Co₂Se (cobalt selenide) (Cmcm, No. 63) by r2SCAN+rVV10 → lightness in the CIE L*a*b* color space 79, a* value -1, b* 4, chroma in the CIE L*a*b* colour space 4
BaCa₂Ag₄ intermetallic (Immm, No. 71) by DFT-r2SCAN → Bader volume averaged over Ba sites 27.9 Å3, Bader volume averaged over Ca sites 16.7 Å3, Bader volume averaged over Ag sites 33.8 Å3
MgRhCuGa (Pmmm) by DFT-r2SCAN → lightness in the CIE L*a*b* color space 75, a* value 6, b* 4, chroma in the CIE L*a*b* colour space 7
ClHZn (P2₁/c, No. 14) by r2SCAN+rVV10 shifted to the HSE06 gap → refractive index at 589 nm normal to the bc plane 1.83, refractive index n_c at 589 nm 1.85, refractive index along the b axis at 589 nm 1.86
CuO₆RuTe (C2/c, No. 15) by DFT-r2SCAN → logarithmic volume derivative of the magnetic moment 0.03, bulk modulus 98.6 GPa
ZnTiN₂ (zinc titanium nitride) (I-42d, No. 122) by DFT-r2SCAN → shear modulus G 63.2 GPa, Young's modulus (Y) 169 GPa, Poisson ratio 0.34, D_calc 4.91 g cm⁻³, bulk modulus 172 GPa, universal anisotropy index A^U 0.69
Sr₂W₂N₅ (strontium tungsten nitride) (C2/m, No. 12) by DFT-r2SCAN → shear modulus G 52.8 GPa, Young's modulus (Y) 137 GPa, Poisson ratio 0.30, D_calc 7.27 g cm⁻³, bulk modulus 102 GPa, universal anisotropy index A^U 1.5
Mg₂CoSn₂ intermetallic (C2/c, No. 15) by DFT-r2SCAN → cobalt 3d occupation number per atom 8.1, Co 3d-band center vs. E_F (occupied states) -1.78 eV, tin 5s occupation number per atom 1.7, Sn 5s-band center vs. E_F (occupied states) -7.45 eV, tin 5p occupation number per atom 3.4, Sn 5p-band center vs. E_F (occupied states) -2.60 eV
ZrNiRhAl (F-43m) by DFT-r2SCAN → plasma frequency 1.04 eV, RMS Fermi velocity 1.83 ×10⁵ m/s, figure of merit ρ_0λ 92.4 ×10⁻¹⁶ Ω m²
La2CuZn3 (Fmmm) by DFT-r2SCAN → unscreened Drude plasma frequency ħω_p 3.86 eV, smallest eigenvalue of the unscreened plasma frequency tensor 3.74 eV, lowest plasmon frequency 12.15 eV, plasmonic figure of merit −ε′/ε″ at 633 nm 0.73, solar absorptance of an opaque sample 33 %, visible light transmission (VLT) through a 10 nm film 32 %
Al₂Ba₃Cl₂O₅ (I2₁3, No. 199) by DFT-r2SCAN → minimum Al–O interatomic distance 1.73 Å, minimum Ba–O interatomic distance 2.56 Å, minimum O–Cl interatomic distance 3.12 Å
Sc₇Cl₁₂ (scandium chloride) (R3, No. 146) by DFT-r2SCAN → bulk modulus B_0 33 GPa
CsCdInBr4 (P21/m) by r2SCAN+rVV10 → Bader volume averaged over Cs sites 39.5 Å3, Bader volume averaged over Cd sites 19.9 Å3, Bader volume averaged over In sites 31.9 Å3, Bader volume averaged over Br sites 39.3 Å3
In2SnI2Cl2 (Immm) by r2SCAN+rVV10 → enthalpy of formation -0.76 eV per atom
Tl2SrCrCl6 (P-1) by r2SCAN+U+rVV10 → enthalpy of formation -1.69 eV per atom
Y3ScAl8 (R3m) by DFT-r2SCAN → bulk modulus B_0 87 GPa
CNb₆S₂ (P2₁/c, No. 14) by DFT-r2SCAN → ⟨q_Bader⟩(Nb) 0.84 e, ⟨q_Bader⟩(C) -1.82 e, ⟨q_Bader⟩(S) -1.62 e
NiO₁₂P₃V₂ (P-1, No. 2) by r2SCAN+U → bulk modulus B_0 150 GPa
Ag₅Al₂ intermetallic (P-1, No. 2) by DFT-r2SCAN → Re ε_r at 633 nm wavelength -12, imaginary permittivity ε″ at 633 nm 13
La₅SbTe₄ (I4/mmm, No. 139) by r2SCAN+rVV10 → product of resistivity and electron mean free path along the least favourable axis 21.3 ×10⁻¹⁶ Ω m²
Sr₂CuAgSb₂ (strontium copper silver antimonide) (P-6m2, No. 187) by r2SCAN+rVV10 → copper 3d occupation number per atom 9.9, centre of gravity of the occupied Cu 3d states with respect to the top of the valence band -3.27 eV, silver 4d occupation number per atom 9.9, centre of gravity of the occupied Ag 4d states with respect to the top of the valence band -5.72 eV, antimony 5s occupation number per atom 1.7, centre of gravity of the occupied Sb 5s states with respect to the top of the valence band -10.04 eV
SrMoSbO6 (P-31c) by r2SCAN+U → largest sphere-integrated spin magnetisation 0.56 μ_B
Mg₈Sb (magnesium antimonide) (I4/mmm, No. 139) by DFT-r2SCAN → spectral width of the hyperbolic regime 0.00 eV, mean interband ε″ (800–2500 nm) 61
PdCuZn₂ intermetallic (P4/mmm, No. 123) by DFT-r2SCAN → C11 182 GPa, C12 116 GPa, C13 139 GPa, C33 164 GPa, C44 83.2 GPa, C66 52.4 GPa
Y₅Ru₂Zn intermetallic (I4/mcm, No. 140), Ru-99 Moessbauer spectrometry by DFT-r2SCAN → isomeric shift of ruthenium referred to Ru metal 0.23 mm/s, Ru quadrupole coupling constant -0.40 mm/s, V_zz at the Ru nucleus -5.12 ×10²¹ V/m², EFG asymmetry (Ru) 0.16
Cu₂GeLaN (Cmcm, No. 63) by DFT-r2SCAN → R at λ = 450 nm 37 %, R at λ = 550 nm 30 %, R at λ = 633 nm 44 %, R at λ = 650 nm 45 %
CrMn₅Co₂ intermetallic (I4/mmm, No. 139) by DFT-r2SCAN → plasma frequency 2.73 eV, RMS Fermi velocity 3.14 ×10⁵ m/s, figure of merit ρ_0λ 22.3 ×10⁻¹⁶ Ω m², lowest plasma frequency ω_p 2.71 eV, highest plasma frequency ω_p in any direction 2.74 eV, ρλ product along the best axis 22.0 ×10⁻¹⁶ Ω m²
Zr₂Ag₂Al intermetallic (Cmmm, No. 65) by DFT-r2SCAN → Bader volume averaged over Zr sites 17.1 Å3, Bader volume averaged over Ag sites 21.9 Å3, Bader volume averaged over Al sites 19.8 Å3
RbLiCd3O4 (Cm) by r2SCAN with spin–orbit coupling → valence-band spin splitting Δ_v 0.00 meV, valence-band spin-splitting constant 0.18 eV Å, SOC-induced conduction-band spin splitting 0.00 meV
Ba3SrMg8 (R3m) by DFT-r2SCAN → plasma frequency 3.04 eV, RMS Fermi velocity 3.35 ×10⁵ m/s, figure of merit ρ_0λ 19.9 ×10⁻¹⁶ Ω m², lowest plasma frequency ω_p 2.84 eV, highest plasma frequency ω_p in any direction 3.13 eV, ρλ product along the best axis 18.9 ×10⁻¹⁶ Ω m²
C₄H₄O₆Pb (P2₁2₁2₁, No. 19) by r2SCAN+rVV10 → computed minimum direct band gap 4.40 eV, bandgap calculated with spin–orbit coupling (SOC) 3.97 eV
Pb₄HgSe₅ (lead mercury selenide) (I4/mmm, No. 139) by r2SCAN+rVV10 → PDOS(E_F) of lead 6s orbitals per eV per atom of Pb 0.015, PDOS(E_F) of lead 6p orbitals per eV per atom of Pb 0.011, PDOS(E_F) of mercury 5d orbitals per eV per atom of Hg 0.005, PDOS(E_F) of selenium 4p orbitals per eV per atom of Se 0.040